Simulation summary

| formula | system | theory | remark | length of the shortest silicon–oxygen bond [Å] | largest bonded Si–O distance [Å] | bonded Si–C distance [Å] | length of the Si-O bond to the adsorbed species [Å] |
|---|---|---|---|---|---|---|---|
| amorphous SiO2 with 4.1 Si-CH3 groups/nm² | surface Si atom (bonded to 2 O and C, and to O of the adsorbate; 1.8 Å below the adsorbate-free surface's top heavy atom) beside reacted atomic O (turned into CH3O (with CH3 from the slab, on Si)), coverage 0.69 × 10¹⁴ cm⁻² | r²SCAN+rVV10 | one small patch, and a learned potential made the glass; other products may be lower | 1.63 | 1.64 | 1.84 | 1.62 |